Q: What does r2SCAN+rVV10 give for a short-circuited Pd(001)/KNbO3(001)/Pd(001) capacitor with a tetragonal P4mm film (17 cation planes thick, ending in NbO2, fcc Pd strained to fit the film, abrupt single-domain model, planes counted from the interface that the polarization points away from) (remark: not checked against measurements)?
A: The N(E_F) in cation plane 7 is 0.032 per eV per cation, the N(E_F) in cation plane 8 is 0.00083 per eV per cation, the N(E_F) in cation plane 9 is 0.075 per eV per cation, the N(E_F) in cation plane 10 is 0.0017 per eV per cation, the N(E_F) in cation plane 11 is 0.15 per eV per cation and the N(E_F) in cation plane 12 is 0.0031 per eV per cation.

Q: What does r2SCAN+rVV10 give for a shorted capacitor of tetragonal (P4mm) PbTiO3 (001) between SrO-ended SrRuO3(001) electrodes (17 cation planes thick, ending in TiO2, at -1% biaxial strain, cubic perovskite SrRuO3 strained to fit the film, abrupt single-domain model, planes counted from the interface that the polarization points away from) (remark: not checked against measurements)?
A: The N(E_F) in cation plane 7 is 2.2e-07 per eV per cation, the N(E_F) in cation plane 8 is 2e-07 per eV per cation, the N(E_F) in cation plane 9 is 2.8e-07 per eV per cation, the N(E_F) in cation plane 10 is 1.7e-06 per eV per cation, the N(E_F) in cation plane 11 is 5.1e-06 per eV per cation and the N(E_F) in cation plane 12 is 1.6e-05 per eV per cation.

Task: estimate the r2SCAN+rVV10 result for a shorted ferroelectric capacitor with P4mm BaTiO3(001) meeting the terminal Ir plane of IrAl(001) at both interfaces (16 cation planes thick, ending in TiO2 below and BaO above, CsCl-type IrAl strained to fit the film, abrupt single-domain model, polarized away from the top interface, planes counted from the interface that the polarization points away from) (remark: not checked against measurements; the electrode is strained by up to 6.2%).
Answer: N(E_F) in cation plane 7 0.0018 per eV per cation, N(E_F) in cation plane 8 0.12 per eV per cation, N(E_F) in cation plane 9 0.0016 per eV per cation, N(E_F) in cation plane 10 0.14 per eV per cation, N(E_F) in cation plane 11 0.0023 per eV per cation and N(E_F) in cation plane 12 0.22 per eV per cation

Task: estimate the r2SCAN+rVV10 result for an MFM capacitor at V = 0 (film: Pca21 ZrO2 (001), both electrodes: HfN (111) with Hf termination) (t = 8 cation layers, B1 HfN strain-matched to the film, abrupt monodomain model, P = 0 for cubic fluorite, P pointing from the first layer to the last) (remark: not checked against measurements).
Answer: N(E_F) in cation plane 7 0.18 per eV per cation and N(E_F) in cation plane 8 0.41 per eV per cation

Task: estimate the r2SCAN+rVV10 result for a shorted capacitor of wurtzite ZnO (0001) between N-ended NbN(111) electrodes (8 cation planes thick, rock-salt NbN strained to fit the film, abrupt single-domain model, planes counted from the interface that the polarization points away from) (remark: not checked against measurements; an electrode reconstructed).
Answer: N(E_F) in cation plane 7 0.0043 per eV per cation and N(E_F) in cation plane 8 0.044 per eV per cation

Task: estimate the r2SCAN+rVV10 result for a short-circuited MoSi2(001)/Hf0.5Zr0.5O2(001)/MoSi2(001) capacitor with a ferroelectric Pca2_1 film and Si-terminated electrodes (8 cation planes thick, ordered alloy, tetragonal MoSi2 strained to fit the film, abrupt single-domain model, polarization counted from cubic fluorite, polarized from bottom to top, with one O vacancy in the outermost layer at the top interface, one per 53 Å², neutral cell, planes counted from the interface that the polarization points away from) (remark: not checked against measurements).
Answer: N(E_F) in cation plane 7 0.0064 per eV per cation and N(E_F) in cation plane 8 0.064 per eV per cation

Task: estimate the r2SCAN+rVV10 result for an MFM capacitor at V = 0 (film: Pca21 Hf0.5Zr0.5O2 (001), both electrodes: ZrB2 (0001) with B termination) (8 cation planes thick, ordered alloy, AlB2-type ZrB2 strained to fit the film, abrupt single-domain model, polarization counted from cubic fluorite, planes counted from the interface that the polarization points away from) (remark: not checked against measurements).
Answer: N(E_F) in cation plane 7 0.0018 per eV per cation and N(E_F) in cation plane 8 0.044 per eV per cation

Task: estimate the r2SCAN+rVV10 result for t-BaTiO3(001) (space group P4mm) between TiC(001) electrodes in short circuit (16 cation planes thick, ending in TiO2 below and BaO above, rock-salt TiC strained to fit the film, abrupt single-domain model, polarized away from the top interface, planes counted from the interface that the polarization points away from) (remark: not checked against measurements; the electrode is strained by up to 8.2%).
Answer: N(E_F) in cation plane 7 0.0013 per eV per cation, N(E_F) in cation plane 8 0.092 per eV per cation, N(E_F) in cation plane 9 0.0013 per eV per cation, N(E_F) in cation plane 10 0.12 per eV per cation, N(E_F) in cation plane 11 0.0018 per eV per cation and N(E_F) in cation plane 12 0.17 per eV per cation

Task: estimate the r2SCAN+rVV10 result for a short-circuited W(110)/Hf0.5Zr0.5O2(001)/W(110) capacitor with a polar Pca2_1 film (8 cation planes thick, ordered alloy, bcc W strained to fit the film, abrupt single-domain model, polarization counted from cubic fluorite, with La in place of all the outermost cations and 1/2 O removed for each outermost cation at its top interface, polarized away from the top interface, planes counted from the interface that the polarization points away from) (remark: not checked against measurements).
Answer: N(E_F) in cation plane 7 0.0086 per eV per cation and N(E_F) in cation plane 8 0.21 per eV per cation

Q: What does r2SCAN+rVV10 give for an MFM capacitor at V = 0 (film: Pca21 Hf0.5Zr0.5O2 (001), both electrodes: TiN (111) with Ti termination) (8 cation planes thick, ordered alloy, at +2% biaxial strain, rock-salt TiN strained to fit the film, abrupt single-domain model, polarization counted from cubic fluorite, planes counted from the interface that the polarization points away from) (remark: not checked against measurements)?
A: The N(E_F) in cation plane 7 is 0.15 per eV per cation and the N(E_F) in cation plane 8 is 0.31 per eV per cation.

Task: estimate the r2SCAN+rVV10 result for a short-circuited Mo(110)/Hf0.5Zr0.5O2(001)/Mo(110) capacitor with a polar Pca2_1 film (8 cation planes thick, ordered alloy, bcc Mo strained to fit the film, abrupt single-domain model, polarization counted from cubic fluorite, with W in place of all the outermost cations and 1 O added for each outermost cation at its top interface, polarized toward the top interface, planes counted from the interface that the polarization points away from) (remark: not checked against measurements).
Answer: N(E_F) in cation plane 7 0.046 per eV per cation and N(E_F) in cation plane 8 0.99 per eV per cation

Task: estimate the r2SCAN+rVV10 result for an MFM capacitor at V = 0 (film: Pca21 Hf0.5Zr0.5O2 (001), both electrodes: TaN (111) with Ta termination) (8 cation planes thick, ordered alloy, rock-salt TaN strained to fit the film, abrupt single-domain model, polarization counted from cubic fluorite, polarized from bottom to top, with one O vacancy in the outermost layer at the top interface, one per 79 Å², neutral cell, planes counted from the interface that the polarization points away from) (remark: not checked against measurements; an electrode reconstructed).
Answer: N(E_F) in cation plane 7 0.0095 per eV per cation and N(E_F) in cation plane 8 0.16 per eV per cation